Computed values

## herzenbergite (tin monosulfide), (010) surface, t_film = 6.0 Å
HSE06@PBE results
computed band gap E_g: 1.38 eV
observed: bulk SnS (Pnma): band gap = 1.06 eV (single crystal, 300 K, indirect, XPS and IPES)

## Al5As2PSb2 (space group C2)
HSE06@PBE results
computed band gap E_g: 1.83 eV

## FeTi (space group Pm-3m)
PBE results
computed band gap E_g: 0.00 eV
observed: band gap = 0 eV (CsCl type, a metal, no gap)

## rock-salt sodium iodide, (110) surface, t_film = 11.3 Å
HSEsol results
computed band gap E_g: 4.15 eV
observed: bulk NaI (Fm-3m): band gap = 5.9 eV

## ordered Cd0.2Hg0.8Te (space group I-4m2), (100) surface, t_film = 4.7 Å
PBE results
computed band gap E_g: 1.29 eV
observed: bulk Cd0.2Hg0.8Te (alloy, F-43m): band gap = 0.16 eV (298 K, optical absorption)

## 2H-GaCuO2 (space group P63/mmc), (10-10) surface, 5.2 Å film
PBE results
computed band gap E_g: 0.63 eV
observed: bulk GaCuO2 (phase not stated): optical gap = 3.6 eV (direct absorption edge, at F and L points)

## 3C-SiC (space group F-43m), (110) surface, 10.8 Å film, hydrogen-capped
HSE06@PBE results
computed band gap E_g: 2.75 eV
observed: bulk SiC (β, sphalerite, F-43m): band gap = 2.3 eV (298 K)

## AuIn (space group P4/mmm)
PBEsol results
computed band gap E_g: 0.00 eV
observed: AuIn (phase not stated): band gap = 0 eV (a metal, no gap)

## InAlO3 (space group R3c), (11-20) surface, t_film = 10.4 Å
PBEsol results
computed band gap E_g: 1.70 eV

## Ga2ScN3 (space group Cm)
AM05 results
computed band gap E_g: 2.08 eV

## Ta3NbV2N6 (space group P3)
TPSS results
computed band gap E_g: 0.00 eV

## AlOCl (space group Pmmn)
HSE06@PBE results
computed band gap E_g: 7.27 eV